Computed values

Rb3(OH)3·2H2O (#6); r2SCAN+rVV10; mean atomic volume 12.1 Å^3/atom
MoN2 (molybdenum dinitride) (#194); DFT (PBE); G-modulus 207 GPa; Young's modulus E 512 GPa